First-principles data

Calculations on tetragonal Cu2Sb2Sr (P4/nmm) (-0.5% biaxial strain in the (001) plane) with PBEsol yield a density of states within about 0.2 eV of the Fermi energy of 0.291 states/eV per atom, a strain energy Es of 0.351 meV per atom and a mean biaxial stress (tension positive) of -0.499 GPa.
Calculations on BaSrV2O6 (P-6m2) (on the lattice of BaSrMn2O6) with PBE yield a density of states within about 0.2 eV of the Fermi energy of 0.467 states/eV per atom, a spin polarisation of the electronic states near the Fermi level of 80.92 % and a largest atomic spin magnetic moment of 0.413 Bohr magnetons.
With WC, we obtain for hexagonal LiMg2 (P-6m2) a density of states within about 0.2 eV of the Fermi energy of 0.442 states/eV per atom.
With WC, we obtain for CoNi3GeSi3 (Pm) (+6.75% shear strain between [100] and [010]) a density of states within about 0.2 eV of the Fermi energy of 0.280 states/eV per atom.
With PBE+D3(BJ), we obtain for tetragonal AuCuSn (I4/mmm) a density of states within about 0.2 eV of the Fermi energy of 0.306 states/eV per atom.
Calculations on CsCl-type GaRu with LDA yield a density of states within about 0.2 eV of the Fermi energy of 0.931 states/eV per atom, an average electron speed at the Fermi level of 4.701 10⁵ m/s, an intraband plasma frequency ωp (isotropic average) of 7.385 eV and a directionally averaged resistivity–mean free path product of 5.739 10⁻¹⁶ Ω m².
With PBE, we obtain for monoclinic Ag5CuSn2 (Pm) (+2.4% biaxial strain in the (001) plane, other dimensions held) a density of states within about 0.2 eV of the Fermi energy of 0.296 states/eV per atom.
Calculations on L21 Ag2InSc with PBE yield a density of states within about 0.2 eV of the Fermi energy of 0.408 states/eV per atom and an average electron speed at the Fermi level of 6.063 10⁵ m/s.
Calculations on CoNiGe2 (Pmn21) (+4.5% shear strain between [001] and [010]) with rSCAN yield a density of states within about 0.2 eV of the Fermi energy of 0.320 states/eV per atom.
With PBE, we obtain for hexagonal GePt2 (P63/mmc) (at 6 GPa) a density of states within about 0.2 eV of the Fermi energy of 0.658 states/eV per atom.
Calculations on NbSnS4 (P3m1) with LDA yield a density of states within about 0.2 eV of the Fermi energy of 0.380 states/eV per atom.
Calculations on half-Heusler AuMgSn with PBEsol yield a density of states within about 0.2 eV of the Fermi energy of 0.338 states/eV per atom, an average electron speed at the Fermi level of 10.21 10⁵ m/s, a GH of 31.02 GPa, a Young's modulus (Voigt–Reuss–Hill average) of 81.79 GPa, a second-order elastic constant C11 of 109.4 GPa and a second-order elastic constant C12 of 57.85 GPa.
With optB88-vdW, we obtain for monoclinic AlBNSb (Cm) a density of states within about 0.2 eV of the Fermi energy of 0.323 states/eV per atom.
With PBEsol, we obtain for orthorhombic Nb3Ru4Ti (Cmmm) a density of states within about 0.2 eV of the Fermi energy of 1.044 states/eV per atom.
With PBE, we obtain for SrTaTe3 (P63/mmc) (on the lattice of BaTaTe3) a density of states within about 0.2 eV of the Fermi energy of 0.444 states/eV per atom.
Calculations on trigonal Ba2S6TiV (P-3m1) with r2SCAN (remark: doubtful) yield a density of states within about 0.2 eV of the Fermi energy of 0.235 states/eV per atom and a spin polarisation of the electronic states near the Fermi level of 46.07 %.
With PW91, we obtain for rhombohedral HgPbSeTe (R3m) a density of states within about 0.2 eV of the Fermi energy of 0.256 states/eV per atom and an average electron speed at the Fermi level of 5.698 10⁵ m/s.
Calculations on monoclinic NiPtSi4Zr2 (Pm) (on the lattice of Ti2PtNiSi4) with PBE yield a density of states within about 0.2 eV of the Fermi energy of 0.288 states/eV per atom.
With PBEsol, we obtain for orthorhombic Mo5W3 (Cmm2) a density of states within about 0.2 eV of the Fermi energy of 0.588 states/eV per atom.
With LDA, we obtain for trigonal CSi3Sn2 (P3m1) a density of states within about 0.2 eV of the Fermi energy of 0.330 states/eV per atom.
Calculations on Hf2ZrTi2N5 (Imm2) (+0.8% biaxial strain in the (100) plane) with PBE yield a density of states within about 0.2 eV of the Fermi energy of 0.404 states/eV per atom, a strain energy Es of 2.268 meV per atom and a mean biaxial stress (tension positive) of 4.193 GPa.
Calculations on hexagonal MoS4Ta (P-6m2) (on the lattice of MoReS4) with PBE yield a density of states within about 0.2 eV of the Fermi energy of 0.389 states/eV per atom.
With PBE, we obtain for TaNbN2 (Pmm2) (-1% biaxial strain in the (010) plane) (remark: doubtful) a density of states within about 0.2 eV of the Fermi energy of 0.062 states/eV per atom.
Calculations on tetragonal NbO6Sr2Ti (P4/mmm) (+2.4% uniaxial strain along [110]) with r2SCAN yield a density of states within about 0.2 eV of the Fermi energy of 0.203 states/eV per atom, a strain energy Es of 5.404 meV per atom and a longitudinal stress in uniaxial tension (+) or compression (−) of 5.938 GPa.